{"compound": "amorphous Ga-Zn-O with Ga:Zn = 1:5", "system": "nearest metal to an H on metal at interstitial H (charge -1)", "method": "LAK ΔSCF on r2SCAN geometries", "remark": "not checked against measurements; a learned potential made the glass; some sites include a lasting rearrangement of the glass; most sites probably have a lower form", "1σ width of the Zn 2p core-level shift (CLS) distribution for the 26 sites where that species is Zn [eV]": 0.26}